Computed values

| formula | space group | system | theory | remark | result |
|---|---|---|---|---|---|
| Zr(N(CH3)2) adsorbed on Al-terminated D023-ZrAl3(110) | - | - | rev-vdW-DF2 | - | shortest bond from adsorbate Zr to surface Al 2.80 Å; Zr-N bond length within the adsorbate 2.03 Å; longest C-N bond length within the adsorbate 1.45 Å; Zr-C bond length within the adsorbate 2.73 Å |
| monoclinic HfO2 | P21/c | Ca on Hf's site, charge -1, spin 1/2, about C1 symmetry, nucleus: Ca with 7 O at 2.20 to 2.41 Å, part of the defect, 2.28 Å from the atom with the most spin | PBEsol on HSE06 geometries | this charge is never the stable one | quadrupole coupling eQVzz/h of ⁴³Ca -1.37 MHz; net spin on the atom (in its Voronoi cell) -0.002 electrons |
| F on O's site in amorphous InGaZnO4 | - | at an O site originally bonded to Ga at 1.85 Å, Zn at 2.05 Å, In at 2.16 Å, In at 2.55 Å | HISS | a learned potential made the glass; not checked against measurements; one site in one model | Fermi level, counted upwards from the conduction band minimum, at which the ion takes two electrons and parts into a neutral O vacancy and a distant ion (charge +1) 0.36 eV |
| vacancy-compensated Li-doped Pca2₁ Hf0.5Zr0.5O2, Li on 6.25% of cation sites and vacancies on 4.69% of O sites | - | stress-free, one quasi-random Hf15Zr15Li2O61 cell, single domain, axis 1 the long one and 3 along the polarization as counted from fluorite | DFT-PBEsol | not checked against measurements; the polar phase is strongly distorted | piezoelectric constant e31 1.20 C/m²; piezoelectric constant e32 -1.07 C/m²; piezoelectric constant e15 0.20 C/m²; piezoelectric constant e24 0.91 C/m² |
| reaction Hf(NH3)Cp2Cl2* → HfCp2Cl2* + NH3* on Hf/N-terminated HfN(100) | - | - | harmonic transition-state theory on RPBE//rev-vdW-DF2 | only an estimate, as no saddle converged | log10 of the forward rate constant in s⁻¹ (200 °C) 13.0; log10 of the forward rate constant in s⁻¹ (300 °C) 13.1; log10 of the forward rate constant in s⁻¹ (400 °C) 13.1; log10 of the backward rate constant in s⁻¹ (300 °C, per site at unit coverages) 0.6 |
| SiO2(101) (α-cristobalite, 4.9 single silanols/nm²) | - | reaction O-H* + GeCl4 + pyridine → O-GeCl3* + pyridine·HCl (first ligand exchange), 1.63 nm² cell | HSE06-D3(BJ)//r²SCAN+rVV10 | - | calculated gap of the thin slab with its surface states (before the step) 7.75 eV; highest occupied level of the slab (before the step, relative to vacuum) -9.19 eV; lowest unoccupied level of the slab (before the step, relative to vacuum) -1.44 eV; calculated gap of the thin slab with its surface states (after the step, with any gaseous product gone) 6.05 eV; highest occupied level of the slab (after the step, with any gaseous product gone, relative to vacuum) -8.78 eV; lowest unoccupied level of the slab (after the step, with any gaseous product gone, relative to vacuum) -2.73 eV |
| Sc- and W-codoped o-Hf0.5Zr0.5O2 (Pca2₁), Sc at 12.5% and W at 6.25% of the cation sublattice | - | stress-free, one quasi-random Hf13Zr13Sc4W2O64 cell | DFT-PBEsol | not checked against measurements | mean optical permittivity 5.46 |
| near-interface V_Ga-3H complex at Al2SiO5 on GaN(0001) | - | 3.5 Å into the GaN from interface 1, the Ga face, (0001), of GaN against Al2SiO5 | hybrid DFT (HSE06) | one site in one model; includes a wider rearrangement of the stack; an unsure charge correction; its depth differs with its charge; this method missed its lab check | transition level above valence band of GaN (+6/+5) 0.74 eV; transition level above valence band of GaN (+5/0) 0.93 eV |
| α-GaN | - | complex of manganese replacing gallium and a vacancy on the gallium sublattice, charge +2, spin 5/2, about Cs symmetry, nucleus: Ga with 4 N at 1.93 to 1.94 Å, 4.53 Å from the atom with the most spin, mean of 2 alike | hybrid DFT (HSE06) | a state with opposed spins is lower; the ground state is unsure | quadrupole coupling eQVzz/h of ⁶⁹Ga 10.0 MHz; field-gradient asymmetry η 0.29; net spin on the atom (in its Voronoi cell) -0.004 electrons; net s spin on the atom (in its PAW sphere) -0.006 electrons; net p spin on the atom (in its PAW sphere) -0.011 electrons; net d spin on the atom (in its PAW sphere) 0.010 electrons |
| [Mn(C2H8N2)(OH)(H2O)3]⁺ in aqueous solution | - | octahedral, sextet, ligand bound by 2 amine N; ligand, in any protonation state: ethylenediamine | B3LYP-D4/C-PCM with 12 explicit outer waters | - | mean bond length from Mn to the ligand's amine N 2.289 Å; mean bond length from Mn to hydroxide 2.121 Å; mean bond length from Mn to water 2.274 Å; number of hydrogen bonds donated to the outer waters 9; number of hydrogen bonds accepted from the outer waters 2 |
| adsorbed Mg3 cluster on otherwise adsorbate-free wurtzite ZnO(10-10) | - | lowest form found, unreacted with the surface | DFT-PBEsol | the same calculation in r2SCAN+rVV10 missed its lab check; a larger cell may hold a lower, longer shape; rests on an intact structure that is metastable against reacting with the surface | binding energy per atom against isolated adatoms (positive if bound) -0.10 eV; energy to detach one atom as an isolated adatom -0.57 eV; energy per atom relative to the bulk metal -0.15 eV; binding energy per atom against free atoms (positive if bound) 1.87 eV |
| monoclinic ZrO2 | - | complex of nitrogen replacing oxygen and niobium replacing zirconium, charge -1, spin 1/2, on the O site with 4 Zr at a mean 2.21 Å, about C1 symmetry, nucleus: Zr with 7 O at 2.05 to 2.28 Å, 3.43 Å from the atom with the most spin | PBEsol on HSE06 geometries | not checked against measurements | quadrupole coupling eQVzz/h of ⁹¹Zr -20.6 MHz |
| bare rutile GeO2(110) | - | ordered monolayer of the amine C12H27N (R-NH2 → RNH2*, R = dodecyl), 2.8 molecules per nm², 1 per cell | r²SCAN+rVV10 on rev-vdW-DF2 geometries | not checked against measurements; sensitive to the slab's thickness | reaction energy per molecule (from the uncoated surface and the gas, negative if favourable) -2.92 eV |
| clean Pd(111) surface | - | surface Pd atom (bonded to 9 Pd, and to 2 C of the adsorbate; 0.3 Å above the adsorbate-free surface's top heavy atom) beside intact adsorbed Ru(EtCp)2, coverage 0.95 per nm² | RPBE ΔSCF on r²SCAN+rVV10 geometries | its lab check passed, but had no case like this; partly dissociated, with a bond stretched by over 18% | core-level Pd 3d5/2 binding energy (from the Fermi level, calibrated to one measured line) 335.58 eV; core-level Pd 3d5/2 binding-energy shift (relative to the substrate's own line) 0.49 eV |
| 4H-SiC | P63mc | As on Si's site next to Cl on C's site, on the hexagonal site of Si and the quasi-cubic site of C, net spin 1 μB at charge +3 and 0 μB at charge +2 | DFT (r2SCAN) | the pair isn't bound at some charges; such values missed their lab check | emission width at 0 K (electron capture at charge +3) 0.32 eV |
| reaction of SiCl(CH3)3 with HBr to form SiBr(CH3)3 and HCl in the gas phase | - | - | transition-state theory with Eckart tunneling on r²SCAN-D4//ωB97X-D3(BJ) | the same calculation in ωB97M-V missed its lab check on rates | log10 of the rate constant in cm³ molecule⁻¹ s⁻¹ (100 °C, high-pressure limit) -31.5; log10 of the rate constant in cm³ molecule⁻¹ s⁻¹ (200 °C, high-pressure limit) -27.6; log10 of the rate constant in cm³ molecule⁻¹ s⁻¹ (300 °C, high-pressure limit) -25.0; log10 of the rate constant in cm³ molecule⁻¹ s⁻¹ (400 °C, high-pressure limit) -23.2 |
| IrO2 | P42/mnm, #136 | rhenium diffusion by exchange with a vacancy, on Ir's site, paired with a vacancy of Ir | DFT (r2SCAN) | - | Bader charge of Re (in the lowest state) 2.84 e; magnetic moment of Re (in the lowest state) 0 μB; relaxation volume (in the lowest state) -1.0 Å³; shortest Re-O distance (in the lowest state) 1.77 Å |
| Rh(cyclo[CCH2CH2CHCHCH2CH2CH])* → Rh* + cyclo[CCH2CH2CHCHCH2CH2CH]* on the Rh(211) surface bearing 15.0 O per nm² | - | 1.07 nm² cell | harmonic transition-state theory on rev-vdW-DF2 | this method missed its lab check on clean surfaces' barriers; the surface itself rearranges; the search may have missed a lower arrangement of the layer; a lower path may have been missed; only an estimate, as no saddle converged | log10 of the forward rate constant in s⁻¹ (200 °C) -2.8; log10 of the forward rate constant in s⁻¹ (300 °C) 0.1; log10 of the forward rate constant in s⁻¹ (400 °C) 2.1 |
| amorphous In-Zn-O with In:Zn = 1:2 | - | O atom (bonded to 3 Zn; 3.33 Å from the defect) at an O vacancy holding one H (charge -1; as H on metal; the missing O was bonded to 3 In and 1 Zn; nearest metals In at 2.2 Å, In at 2.2 Å, Zn at 2.3 Å, In at 2.3 Å and In at 3.1 Å) | LAK on r²SCAN geometries | such values missed their lab check; a learned potential made the glass; it may ionize in a larger cell; metals trap two of the electrons, and in HSE06 such forms are almost never as stable as charge +1 | quadrupole coupling C_Q of ¹⁷O 4.50 MHz |
| amorphous Y2Si2O7 network | - | one triplet O2 molecule, at one cell's bottleneck, centred 1.75 Å from the nearest atom of the undisturbed glass, closest contact O to O 2.23 Å | PBE0-D3(BJ) on r²SCAN+rVV10 geometries | not checked against measurements; a learned potential made the glass; bonds of the glass change; the search can miss sites where the gas takes an electron or reacts; what the saddle joins is unconfirmed; the barrier is only a lower bound for its path; the gas is partly an ion, which semilocal DFT favours; some of the gas's spin passes to the glass; one of the path's saddles is unconfirmed, so the barrier may be too low; a lower path may be missing | barrier to permeation (highest point of the easiest path through the glass, relative to the free gas) 3.16 eV; barrier to diffusion (highest point of the easiest path through the glass, relative to the lowest site) 2.70 eV |
| HCOO adsorbed on Ru(0001) precovered with 1.3 dmpd per nm² | - | 1.59 nm² cell, dmpd: 2,4-dimethylpentadienyl | optB88-vdW//rev-vdW-DF2 | the same calculation in rev-vdW-DF2 missed its lab check on clean surfaces; the clean surface's cell may differ in width | change in adsorption energy from the clean surface (positive if weaker) -0.11 eV |
| gas-phase ligand exchange Mo(CH2CHCH2)Cp(CO)2 + SiH3N(CH3)2 → Mo(N(CH3)2)Cp(CO)2 + SiH3CH2CHCH2 | - | - | transition-state theory with Eckart tunneling on PBE0-D3(BJ)//ωB97X-D3(BJ) | not checked against measurements; a lower saddle may exist | log10 of the rate constant in cm³ molecule⁻¹ s⁻¹ (100 °C, high-pressure limit) -44.3; log10 of the rate constant in cm³ molecule⁻¹ s⁻¹ (200 °C, high-pressure limit) -38.5; log10 of the rate constant in cm³ molecule⁻¹ s⁻¹ (300 °C, high-pressure limit) -34.7; log10 of the rate constant in cm³ molecule⁻¹ s⁻¹ (400 °C, high-pressure limit) -32.0 |
| the reaction Sc(CH3NC(CH3)NCH2)Cp2* → ScCp2* + CH3NC(CH3)NCH2* on Sc/Si-terminated ScSi(010) (axes c < a < b) | - | - | RPBE//rev-vdW-DF2 | this method puts whole depositions too far uphill; an adsorbate's ring lies on the surface, and has nearly left its metal | reaction energy (each species adsorbed separately) -0.08 eV |
| WSi2(112) surface reaction WOCl4* → WCl4* + O* (tetragonal structure, Si-terminated slab, 14.5 at./nm² of preadsorbed Si) | - | 1.24 nm² cell | r²SCAN+rVV10//rev-vdW-DF2 | the same calculation in rev-vdW-DF2 missed its lab check on clean surfaces' barriers; the barrier may be too high, as the path starts above the reactants' lowest state; the saddle has no imaginary mode on a rigid slab; the search may have missed a lower arrangement of the layer; the clean surface was searched harder than the layer; further bonds break past the saddle | energy of the transition state less that on the clean surface, both relative to the gas -0.07 eV |